First-principles data

When magnesium aluminum oxide spinel in #227 is calculated with the RPA on formation and cohesion (on r²SCAN's orbitals), the RPA cohesive energy is 5.88 eV/atom and the RPA-calculated E_form is -3.36 eV/atom. Experiment gives MgAl2O4 (Fd-3m) a cohesive energy of 6.101 eV per atom and a formation enthalpy of -552.6 kcal/mol (spinel, 298.15 K, equilibrium).